DFT results

With r2SCAN meta-GGA, we obtain for interstitial He at the Si core of the Frank partial of vacancy type in SiC [P63mc] (4H polytype, Burgers vector 1/4[0001], line along ⟨11-20⟩, fault plane (0001), lowest core structure found, one defect per 12.3 Å of line) a He nearest-neighbour distance at the dislocation core (q = 0) of 2.31 Å, a q_Löwdin(He) at the dislocation core, defect charge q = 0 of 0.06 e, a distance of the lowest-energy site from the dislocation core centre, charge state 0 of 0.7 Å and a ΔV/V (Voronoi) of its most favorable site in the clean core (q = 0) of 12.7 %.

With HSE06 on r2SCAN geometries, we obtain for an O atom (bonded to 4 In; 3.42 Å from the defect) at an O vacancy (charge +2; the missing O was bonded to 2 In and 2 Zn; nearest metals Zn at 2.4 Å, In at 2.6 Å, Zn at 2.6 Å, In at 2.7 Å and In at 3.3 Å) in amorphous mixed oxide of indium, gallium and zinc in the atomic proportions 5:1:3 (remark: such values missed their lab check; a learned potential made the glass; includes a lasting rearrangement of the glass) a nuclear quadrupole coupling constant C_Q of ¹⁷O of 3.11 MHz.

With r2SCAN meta-GGA, we obtain for MgZnO2 (Pmc2₁) with 12.5% Si substitution for Zn (2.6×10²¹ cm⁻³) (ordered alloy, periodic array of neutral dopants, at the undoped r2SCAN lattice, site symmetry m, no spin-orbit coupling) (remark: not checked against measurements; the host is distorted throughout the cell) a doping-induced shift of the lowest sublevel of the split valence band edge of -0.515 eV, a lowest-sublevel spectral weight of the split valence band edge E_v of 11 %, a shift caused by doping in the second lowest of the levels split from the top of the valence band of -0.446 eV, a spectral weight of the second-lowest sublevel of the split valence band edge of 9 %, a doping-induced shift of the third-lowest level into which the valence band edge splits of -0.037 eV and a spectral weight of the third-lowest VBM-derived level of 45 %.

Calculations on O interstitial in the interfacial region of amorphous Al2O3 on the (-201) surface of β-Ga2O3 (0.7 Å into the β-Ga2O3 from interface 1, bonded to 3 Ga at charge +1, bonded to 3 Ga at charge -2, Fermi level at the VBM of β-Ga2O3, against O2 molecules) with r2SCAN meta-GGA (remark: one site in one model; not converged with the cell's size; its depth differs with its charge; not checked against measurements) yield a ΔH_f (q = -2) of 6.50 eV.

Calculations on a nearest-neighbor Sc_Hf–H_i pair in HfZrO4 (HZO) [Pc] (polar orthorhombic phase, Hf and Zr in alternate (001) planes, charge -1, spin 1/2, about C1 symmetry, nucleus: Zr with 7 O at 2.06 to 2.30 Å, with the most spin) with r2SCAN on HSE06 geometries (remark: not checked against measurements; this charge is never the stable one) yield a ⁹¹Zr nuclear quadrupole coupling constant (NQCC) of 27.2 MHz.

Calculations on the reaction Te(C2H5)2(g) → TeC2H5* + C2H5* (dissociative adsorption; TeC2H5 goes to the Ga atom and C2H5 to the P atom) at two bonded surface atoms (bare Ga and bare P) on clean (110) GaP (1.25 nm² cell) with rev-vdW-DF2//r2SCAN+rVV10 (remark: not checked against measurements) yield an E_ads before reaction (negative = bound) of -1.40 eV and a reaction energy ΔE_r with respect to the isolated reactants of -1.80 eV.

Calculations on O_i in the interfacial region of SiO2 on Si(111) (2.9 Å into the amorphous SiO2 from interface 1, bonded to 1 O + 1 Si at charge 0, bonded to 2 Si at charge -2) with r2SCAN meta-GGA (remark: one site in one model; a metastable level in HSE06; the same calculation in HSE06 missed its lab check) yield a 0/-1 CTL with respect to the VBM of Si of 0.08 eV.

Calculations on the reaction CH3OH* → CH3* + OH* on Ir(211) precovered with 1.6 acac per nm² (1.82 nm² cell, acac: acetylacetonate) with harmonic transition-state theory on RPBE//rev-vdW-DF2 (remark: the layer has a lower arrangement that the search missed; the barrier may be too high, as the path starts above the reactants' lowest state; the search may have missed a lower arrangement of the layer) yield a lg(k_fwd/s⁻¹) at 200 °C of -3.0, a lg(k_fwd/s⁻¹) at 300 °C of -0.2, a lg(k_fwd/s⁻¹) at 400 °C of 1.8, a log10(k_rev/s⁻¹) at 300 °C, per site at unit coverages of -9.7 and a log10 of the reactive sticking coefficient at 300 °C, neglecting site blocking by the layer of -15.5.